Al3V (space group I4/mmm), randomly placed Al atoms on V sites, D022 structure, 6.2 per 100 lattice sites, or 25% of the V sites by GGA-PBEsol → typical distance from V to the nearest V 3.74 Å, typical distance from V to the nearest Al 2.66 Å, typical distance from Al to the nearest Al 2.67 Å